{"compound": "SrAl2HfO6", "space_group": "Imm2", "system": "-1.5% [100] uniaxial strain", "method": "HSE06@PBE", "calculated band gap [eV]": 5.93}
{"compound": "Zr2NiAuIn", "space_group": "Cmmm", "method": "revPBE", "energy of formation [eV/atom]": -0.50}